First-principles data

SnSi5Ge6 (Pmm2) | PET-OMat-S (machine-learned potential) | lowest optical phonon at the zone centre (negative if imaginary) 53.19 cm⁻¹